| compound | space group | system | functional | result |
|---|---|---|---|---|
| Hf3Au4 | R-3, No. 148 | - | PBEsol | volume 18.7 Å³/atom |
| Cd3HgTe4 | Cm | - | PBEsol | volume 34.3 Å³/atom |
| Au3NiSn4 | P-3m1 | - | rSCAN | density of states within about 0.2 eV of the Fermi level 0.325 states/eV per atom |
| W3MoS5Se3 | Pm, No. 6 | at 8 GPa | GW (G₀W₀@PBE) | calculated smallest direct gap 1.421 eV |